At the r2SCAN+rVV10 level, RbAgHfTe3 [P21/m] shows a mean net atomic charge of Rb from Bader analysis of 0.79 e, a mean net atomic charge of Ag from Bader analysis of 0.05 e, a mean net atomic charge of Hf from Bader analysis of 1.86 e and a mean net atomic charge of Te from Bader analysis of -0.90 e.
At the r2SCAN+rVV10 level, K2Sr2USe6 [No. 12] shows a mean net atomic charge of K from Bader analysis of 0.81 e, a mean net atomic charge of Sr from Bader analysis of 1.50 e, a mean net atomic charge of U from Bader analysis of 2.03 e and a mean net atomic charge of Se from Bader analysis of -1.11 e.
At the r2SCAN+rVV10 level, CsNaTiSe3 [Cmcm] shows a mean net atomic charge of Cs from Bader analysis of 0.81 e, a mean net atomic charge of Na from Bader analysis of 0.85 e, a mean net atomic charge of Ti from Bader analysis of 1.72 e and a mean net atomic charge of Se from Bader analysis of -1.12 e.
According to r2SCAN, MnRhAl2 [P4/mmm] has a mean net atomic charge of Mn from Bader analysis of -0.42 e, a mean net atomic charge of Rh from Bader analysis of -2.60 e and a mean net atomic charge of Al from Bader analysis of 1.51 e.